EuLiPSe<sub>4</sub> in Ama2 | DFT-HSE06 | Eu spin moment 6.92 μB
EuMg2Sb2 in P-3m1 | LAK | Eu spin moment 6.96 μB
Eu<sub>3</sub>S<sub>4</sub> in I-43d | DFT-PBEsol | Eu spin moment 6.40 μB
B<sub>6</sub>Eu in Pm-3m | DFT-r2SCAN | Eu spin moment 6.73 μB
Eu<sub>2</sub>Ge<sub>2</sub>OS<sub>6</sub>Zn in P-42<sub>1</sub>m | r2SCAN+D3 | Eu spin moment 6.79 μB
EuKS<sub>4</sub>Si in P2<sub>1</sub> | r2SCANh | Eu spin moment 6.28 μB
EuIr<sub>2</sub>Si<sub>2</sub> in I4/mmm | revPBE | Eu spin moment 6.63 μB
As<sub>2</sub>EuIn<sub>2</sub> in P6<sub>3</sub>/mmc | HSEsol | Eu spin moment 6.91 μB
fluorite EuF<sub>2</sub> | RPBE | Eu spin moment 6.80 μB
EuKPSe<sub>4</sub> in P2<sub>1</sub>/m | DFT-PBEsol | Eu spin moment 6.71 μB
zircon-type EuO<sub>4</sub>V | r2SCAN+D4 | Eu spin moment 5.93 μB
EuCdGeS4 in Ama2 | DFT-HSE06 | Eu spin moment 6.92 μB
rock salt EuS in Fm-3m | HSEsol | Eu spin moment 6.87 μB
perovskite EuO<sub>3</sub>Ti in Pm-3m | AM05 | Eu spin moment 6.59 μB
AuEuSb in P6<sub>3</sub>/mmc | HSE06+D3 | Eu spin moment 6.95 μB
EuGe<sub>3</sub>Ir in I4mm | optB86b-vdW | Eu spin moment 6.69 μB
rock salt EuTe | DFT-r2SCAN | Eu spin moment 6.89 μB [experimental value: ordered moment 6.94 μB (NaCl type, for Eu, extrapolated to 0 K)]
Ba<sub>2</sub>EuO<sub>6</sub>Sb in Fm-3m | PBE0 | Eu spin moment 5.87 μB
EuGa<sub>2</sub>Se<sub>4</sub> in Fddd | RPBE | Eu spin moment 6.90 μB
perovskite EuMnO<sub>3</sub> | RPBE | Eu spin moment 6.28 μB | Mn spin moment 2.90 μB
EuZn2P2 in P-3m1 | r2SCAN+D3 | Eu spin moment 6.78 μB
EuPO4 in P21/c | BLYP | Eu spin moment 6.10 μB
EuWO4 in I41/a | BLYP | Eu spin moment 6.65 μB | W spin moment 0.06 μB
EuPd<sub>2</sub>Si<sub>2</sub> in I4/mmm | r2SCAN0 | Eu spin moment 6.93 μB